Simulation summary

Task: estimate the r2SCAN+D3(BJ) result for a sheet of TiSnPt2Se8 [Cm] (3 layers).
Answer: cleavage energy 0.4 J/m²

Task: estimate the HSE06+D3 result for a nanosheet of TiP$_2$O$_6$F$_2$ [P-3m1] (2 layers).
Answer: cleavage energy 0.2 J/m²

Q: What does HSE06+D3 give for a nanosheet of HfPt$_3$S$_8$ [C2/m] (1 layer)?
A: The cleavage energy is 0.3 J/m².

Q: What does r2SCAN+D3(BJ) give for a sheet of ZrVSe4 [P2/m] (2 layers)?
A: The cleavage energy is 0.4 J/m².

Q: What does rVV10 give for a sheet of HfTaS2Se2 [C2/m] (4 layers)?
A: The cleavage energy is 0.5 J/m².

Task: estimate the r2SCAN+D3(BJ) result for a nanosheet of ZrPt$_2$Se$_5$Te [Cm] (1 layer).
Answer: cleavage energy 0.4 J/m²

Q: What does rVV10 give for a nanosheet of CrMn$_3$Te$_8$ [R-3m] (1 layer)?
A: The cleavage energy is 0.4 J/m².

Task: estimate the r2SCAN+D3(BJ) result for a nanosheet of In$_2$S$_3$ [Pbam] (2 layers).
Answer: cleavage energy 0.4 J/m²

Task: estimate the r2SCAN+D3(BJ) result for a nanosheet of PdZrWSe$_6$ [Cm] (2 layers).
Answer: cleavage energy 0.5 J/m²

Task: estimate the r2SCAN+D3(BJ) result for a nanosheet of GaSF [R3m] (2 layers) (remark: doubtful: two programs disagree under rVV10).
Answer: cleavage energy 0.8 J/m²

Q: What does PET-MAD-S 1.6+D3(BJ) (machine-learned potential) give for a nanosheet of PoBiBr [P3m1] (2 layers)?
A: The cleavage energy is 0.4 J/m².

Task: estimate the rVV10 result for a nanosheet of Hf$_3$S$_2$SeTe$_3$ [Cm] (2 layers).
Answer: cleavage energy 0.4 J/m²

Q: What does HSE06+D3 give for a nanosheet of ZrSn$_2$Se$_6$ [R-3] (2 layers)?
A: The cleavage energy is 0.2 J/m².

Task: estimate the rVV10 result for a nanosheet of Zr$_2$TaSe$_6$ [C2/m] (1 layer).
Answer: cleavage energy 0.4 J/m²

Task: estimate the r2SCAN+D3(BJ) result for a nanosheet of TeAsCl [P6$_3$mc] (5 layers).
Answer: cleavage energy 0.7 J/m²

Task: estimate the rVV10 result for a nanosheet of HfSnPtSe$_6$ [R3] (1 layer).
Answer: cleavage energy 0.4 J/m²

Q: What does HSE06+D3 give for a nanosheet of Zr$_3$SSe$_5$ [P31m] (2 layers)?
A: The cleavage energy is 0.3 J/m².

Task: estimate the PET-OMat-S+D3(BJ) (machine-learned potential) result for a nanosheet of CdI2-type SiS$_2$ [P-3m1] (3 layers).
Answer: cleavage energy 0.3 J/m²

Q: What does r2SCAN+D3(BJ) give for a two-dimensional (2D) nanosheet of ordered LaSe0.5S0.5Te2 [Amm2] (2L) (remark: doubtful)?
A: The cleavage energy is 0.6 J/m².

Q: What does r2SCAN+D3(BJ) give for a sheet of Hf2Zr3Se7Te3 [Cm] (1 layer)?
A: The cleavage energy is 0.3 J/m².

Q: What does r2SCAN+D3(BJ) give for a nanosheet of Hf$_2$SeTe$_3$ [Pm] (3 layers)?
A: The cleavage energy is 0.4 J/m².

Task: estimate the MACE-MPA-0+D3(BJ) (machine-learned potential) result for a nanosheet of YTeBr [Pmmn] (2 layers).
Answer: cleavage energy 0.2 J/m²

Q: What does r2SCAN+D3(BJ) give for a nanosheet of Zr$_4$Se$_3$Te$_5$ [Pm] (2 layers)?
A: The cleavage energy is 0.4 J/m².

Q: What does rVV10 give for a nanosheet of HfZrVS$_6$ [P312] (2 layers)?
A: The cleavage energy is 0.4 J/m².

Task: estimate the rVV10 result for a sheet of MgV2Cl6 [C2/m] (2 layers) (remark: not the ground state).
Answer: cleavage energy 0.3 J/m²

Task: estimate the HSE06+D3 result for a nanosheet of YSI [Pmmn] (2 layers).
Answer: cleavage energy 0.1 J/m²

Q: What does r2SCAN+D3(BJ) give for a nanosheet of LiCdI$_3$ [C2/m] (1 layer)?
A: The cleavage energy is 0.2 J/m².

Task: estimate the HSE06+D3 result for a nanosheet of SbSe$_2$ [C2/m] (1 layer).
Answer: cleavage energy 0.2 J/m²

Q: What does r2SCAN+D3(BJ) give for a nanosheet of HfV$_2$SnS$_8$ [Pm] (2 layers)?
A: The cleavage energy is 0.4 J/m².

Q: What does r2SCAN+D3(BJ) give for a sheet of Nb2Sn3S10 [C2/m] (2 layers)?
A: The cleavage energy is 0.3 J/m².

Task: estimate the PET-OMAD-S+D3(BJ) (machine-learned potential) result for a nanosheet of In$_6$TeS$_2$Se$_3$ [Cm] (2 layers).
Answer: cleavage energy 0.5 J/m²

Q: What does MACE-MPA-0+D3(BJ) (machine-learned potential) give for a sheet of Sb2STe2 [Pm] (1 layer)?
A: The cleavage energy is 0.4 J/m².